Computed values

At the rev-vdW-DF2 level, the Ir(acac)3* → Ir(CH3C(O)CC(CH3)O)(acac)2* + H* step on iridium (211) bearing 2.2 adsorbed Si atoms per nm² (1.82 nm² cell, acac: acetylacetonate) (remark: the barrier may be far too high, as the path may not begin at the reactant's lowest pose) shows a C-H bond length in the transition state (breaking bond) of 1.40 Å, a transition-state imaginary-mode wavenumber with immobile slab atoms, sign dropped of 668 cm^-1, a transition-state net Bader charge of the adsorbate of -0.80 e and a zero-point vibrational energy correction to the forward reaction barrier of -0.18 eV. At the rev-vdW-DF2 level, the reaction Rh(EtCp)(chd)* → Rh(cyclo[C(CHCH3)CHCHCHCH])(chd)* + H* on Rh(211) precovered with 1.1 (EtCp) per nm² (1.78 nm² cell, chd: 1,3-cyclohexadiene) (remark: DFT didn't follow the whole path) shows a C-H bond length in the transition state (breaking bond) of 1.44 Å, a transition-state imaginary-mode wavenumber with immobile slab atoms, sign dropped of 726 cm^-1, a transition-state net Bader charge of the adsorbate of -0.29 e and a zero-point vibrational energy correction to the forward reaction barrier of -0.17 eV.